We ran rev-vdW-DF2//r2SCAN+rVV10 on the reaction H* + H* → H2(g) (recombinative desorption; both atoms leave one Ge atom) with both atoms from the first of two neighbouring top atoms that aren't dimerised (GeH-H and GeH-H) on hydrogen-terminated Si(001)-2×1 surface (in-plane supercell area 2.36 nm²) (remark: r2SCAN+rVV10 missed its lab check on barriers) and found that its energy barrier is 1.53 eV and its E_a,rev (from adsorbed products) is 0.64 eV.
We ran optB88-vdW//r2SCAN+rVV10 on the reaction GeH4 → GeH3* + H* (with the H going to the surface's O, opening one of the surface's Si-O bonds) on methylated a-SiO2 (SiOCH model) with 2.8 Si-CH3 and 1.4 OH per nm² (in-plane cell area 1.45 nm²) (remark: r2SCAN+rVV10 missed its lab check on barriers; a lower path may exist; one patch of a glass that a learned potential made; the slab may have a lower form) and found that its activation barrier relative to the adsorbed state is 2.77 eV and its TS energy relative to separated reactants is 2.35 eV.